Computed values

KLaNb2O6 in P4/mmm (+1.8% shear strain between [001] and [100]) was studied in PET-MAD-S 1.6 (machine-learned potential), where its strain energy Es equals 0.952 meV per atom and its τ_shear equals 1.231 GPa.
ordered In0.25Ga0.75Te in P3m1 (uniaxial [1-100] strain of -1.5%) was studied in rVV10, where its strain energy Es equals 1.203 meV per atom and its uniaxial stress σ (positive in tension) equals -0.784 GPa.